Computed values

At the SOGGA level, Se at the Te position (SeTe) in stannite Cu₂CdSiTe₄ (1 out of 16) shows a calculated widest gap near the Fermi level of 0.308 eV and a calculated gap between filled and empty levels of 0.308 eV. According to HSE06, CrTiSiN in R3m has a net magnetic moment of 0.58 μB/atom. At the SevenNet-l3i5 (machine-learned potential) level, a neutral Al vacancy (VAl) (site 1 of 4) in CuAl₇ in P4/mmm (32-atom host supercell, Al-rich regime) shows a formation energy of 0.18 eV. At the r2SCAN level, Pd8Al7Ir in P1 (far pair) (remark: doubtful: the cell, or its vacuum, may be too small for this result) shows an interaction energy of the pair (negative for attraction) of -0.330 eV. According to PBEsol, a slab cut parallel to the (101̄1) plane of molybdenum(III) oxide (thickness ≈ 10 Å, S substituted for the outermost O) has a work function of 5.51 eV. According to PBEsol, Ti₃IrCo₂(101̄0) in P3̄m1 (slab thickness = 3.7 Å) has a density of states within about 0.2 eV of the Fermi level of 0.881 states/eV per atom and a largest spin moment on one atom of 0.000 μB. At the r2SCAN level, Nb at the Zn position (NbZn) in spinel zinc gallate (1 out of 4) shows a substitution energy of 2.50 eV. At the PET-OMat-S (machine-learned potential) level, MnPdGa₂(110) in P4/mmm (slab thickness = 3.9 Å) shows a surface energy of 1.05 J/m2.